Computed values

## LiCoF4 in P21/c, (010) surface, 9.6 Å film
DFT-PBE results
remark: not the ground state
surface energy: 0.3 J m⁻²